DFT results

| formula | symmetry | functional | result |
|---|---|---|---|
| LaHf<sub>2</sub>Sn | Cmcm | r²SCAN | La-projected spin moment magnitude from a calculation with spin-orbit coupling 0.21 μ_B |
| Ti<sub>3</sub>Sb | Pm-3n | r²SCAN | Ti-projected spin moment magnitude from a calculation with spin-orbit coupling 0.58 μ_B; total spin moment (SOC included) 2.53 μB per formula unit |
| Cs2URu3O12 | R-3m | r²SCAN | Ru-projected spin moment magnitude from a calculation with spin-orbit coupling 1.09 μ_B |
| SrAlIrO<sub>6</sub> | P312 | r²SCAN | Ir-projected spin moment magnitude from a calculation with spin-orbit coupling 0.62 μ_B |
| KLi<sub>3</sub>U<sub>2</sub>Se<sub>6</sub> | C2/m | r2SCAN+rVV10 | U-projected spin moment magnitude from a calculation with spin-orbit coupling 1.82 μ_B; total spin moment (SOC included) 3.76 μB per formula unit |
| Tl<sub>2</sub>GaVCl<sub>6</sub> | P-1 | r2SCAN+U+rVV10 | V-projected spin moment magnitude from a calculation with spin-orbit coupling 1.76 μ_B |
| CoRhSb<sub>2</sub> | P-3m1 | r²SCAN | Co-projected spin moment magnitude from a calculation with spin-orbit coupling 0.72 μ_B |
| RbCuPuCl<sub>5</sub> | C2/c | r2SCAN+U | Pu-projected spin moment magnitude from a calculation with spin-orbit coupling 4.58 μ_B; total spin moment (SOC included) 4.86 μB per formula unit |
| CoI2·2H2O | P-1 | r2SCAN+U+rVV10 | Co-projected spin moment magnitude from a calculation with spin-orbit coupling 2.53 μ_B |
| NiPd<sub>6</sub>Au<sub>2</sub> | C2/m | r²SCAN | Ni-projected spin moment magnitude from a calculation with spin-orbit coupling 1.30 μ_B; Pd-projected spin moment magnitude from a calculation with spin-orbit coupling 0.22 μ_B; total spin moment (SOC included) 2.53 μB per formula unit |
| Rb<sub>2</sub>PuTa<sub>3</sub>O<sub>12</sub> | R-3m | r²SCAN | Pu-projected spin moment magnitude from a calculation with spin-orbit coupling 1.08 μ_B |
| PuRhPdAu | Pmmm | r²SCAN | Pu-projected spin moment magnitude from a calculation with spin-orbit coupling 4.20 μ_B; Rh-projected spin moment magnitude from a calculation with spin-orbit coupling 0.14 μ_B |
| BaZnAm<sub>2</sub>S<sub>5</sub> | I4/mcm | r²SCAN | Am-projected spin moment magnitude from a calculation with spin-orbit coupling 5.67 μ_B; S-projected spin moment magnitude from a calculation with spin-orbit coupling 0.08 μ_B; total spin moment (SOC included) 11.68 μB per formula unit |
| PuTi2O6 | C2/m | r²SCAN | Pu-projected spin moment magnitude from a calculation with spin-orbit coupling 3.43 μ_B; total spin moment (SOC included) 3.86 μB per formula unit |
| WCr<sub>3</sub> | Fm-3m | r²SCAN | W-projected spin moment magnitude from a calculation with spin-orbit coupling 0.72 μ_B; total spin moment (SOC included) 0.06 μB per formula unit |
| Ra2NiCl6 | Fm-3m | r2SCAN+U+rVV10 | Ni-projected spin moment magnitude from a calculation with spin-orbit coupling 1.65 μ_B |
| V<sub>2</sub>WRu<sub>3</sub> | P4/mmm | r²SCAN | V-projected spin moment magnitude from a calculation with spin-orbit coupling 0.24 μ_B |
| Na<sub>2</sub>Cu<sub>2</sub>PaSe<sub>4</sub> | C2/m | r²SCAN | Pa-projected spin moment magnitude from a calculation with spin-orbit coupling 0.88 μ_B |
| UIr<sub>2</sub>Zn<sub>20</sub> | Fd-3m | r²SCAN | U-projected spin moment magnitude from a calculation with spin-orbit coupling 2.12 μ_B; total spin moment (SOC included) 2.24 μB per formula unit |
| PdCm4O7 | P-1 | r²SCAN | Cm spin moment magnitude (with SOC) 6.15 μ_B |
| CaAg<sub>2</sub>PuCl<sub>8</sub> | P2/m | r2SCAN+rVV10 | Pu-projected spin moment magnitude from a calculation with spin-orbit coupling 3.78 μ_B |
| PuHfO<sub>3</sub> | Pnma | r²SCAN | Pu-projected spin moment magnitude from a calculation with spin-orbit coupling 4.74 μ_B |
| RbUTeSe | R3m | r2SCAN+rVV10 | U-projected spin moment magnitude from a calculation with spin-orbit coupling 2.57 μ_B; total spin moment (SOC included) 2.89 μB per formula unit |
| LiCeBi2 | P4/nmm | r2SCAN+rVV10 | Ce-projected spin moment magnitude from a calculation with spin-orbit coupling 1.01 μ_B |
| RaGd<sub>2</sub>Si<sub>3</sub>O<sub>10</sub> | P2<sub>1</sub>/m | r²SCAN | Gd-projected spin moment magnitude from a calculation with spin-orbit coupling 6.81 μ_B |
| ordered Hf<sub>0.25</sub>Ti<sub>0.75</sub>Mn<sub>2</sub> | P3m1 | r²SCAN | Hf-projected spin moment magnitude from a calculation with spin-orbit coupling 0.17 μ_B; Ti-projected spin moment magnitude from a calculation with spin-orbit coupling 0.54 μ_B |
| M'-YbTaO<sub>4</sub> | - | r²SCAN | Yb-projected spin moment magnitude from a calculation with spin-orbit coupling 0.87 μ_B; total spin moment (SOC included) 0.92 μB per formula unit |
| LiAgUBr<sub>6</sub> | Pnn2 | r2SCAN+U | U-projected spin moment magnitude from a calculation with spin-orbit coupling 1.85 μ_B; total spin moment (SOC included) 1.90 μB per formula unit |
| TlW(PO<sub>4</sub>)<sub>2</sub> | P-1 | r2SCAN+U | W-projected spin moment magnitude from a calculation with spin-orbit coupling 0.45 μ_B; total spin moment (SOC included) 0.98 μB per formula unit |
| Sc<sub>5</sub>Co<sub>2</sub>Pt | I4/mcm | r²SCAN | Sc-projected spin moment magnitude from a calculation with spin-orbit coupling 0.13 μ_B; Co-projected spin moment magnitude from a calculation with spin-orbit coupling 0.64 μ_B; total spin moment (SOC included) 0.06 μB per formula unit |
| Ti<sub>5</sub>FeSb<sub>3</sub> | P6<sub>3</sub>/mcm | r²SCAN | Fe-projected spin moment magnitude from a calculation with spin-orbit coupling 2.53 μ_B; total spin moment (SOC included) 1.17 μB per formula unit |
| CsTlVCl6 | C2 | r2SCAN+U+rVV10 | V-projected spin moment magnitude from a calculation with spin-orbit coupling 1.02 μ_B; total spin moment (SOC included) 1.00 μB per formula unit |